First-principles data

RPBE//r2SCAN+rVV10 gives the etch step (*O)3Si(OH) + HF(g) + NH3(g) → (*O)3SiF + H2O(g) + NH3(g) (HF replacing OH, with NH3 as the proton's relay) on a-SiO2 slab carrying 1.4 free OH per nm² of surface (four-coordinate Si site, Si-O = 1.62/1.64/1.64/1.66 Å in the initial state, 1.62 Å bond dissociates, 1.45 nm² periodic cell) (remark: r2SCAN+rVV10 missed its lab check on barriers; a higher saddle may lie on the way; a lower path may exist; one patch of a glass that a learned potential made; one site of one small amorphous model; other bonds change too; the barrier may be largely the molecule's release from another site; the saddle covers only part of the step; the surface is metastable, as it has a lower form) an activation barrier (from the adsorbed state) of 1.17 eV, a transition-state energy (relative to the separated reactants) of 0.03 eV and an overall barrier (largest rise from any state to a later one, desorption included) of 1.21 eV.